Computed values

orthorhombic KCN (Pmmn)
functional: r²SCAN shifted to the HSE06 gap
refractive index extrapolated to infinite wavelength: 1.47
electronic dielectric constant: 2.16
n(589 nm): 1.48
double refraction at long wavelengths: 0.170
double refraction for 589 nm light: 0.178
Abbe number: 54
observed: KCN (cubic, Fm-3m): refractive index 1.41 (at 589 nm)

Ca$_2$P$_2$Se$_6$ (R$\bar{3}$)
functional: r²SCAN+rVV10 shifted to the HSE06 gap
refractive index extrapolated to infinite wavelength: 2.42
electronic dielectric constant: 5.83
n(589 nm): 2.56
double refraction at long wavelengths: 0.250
double refraction for 589 nm light: 0.291
Abbe number: 12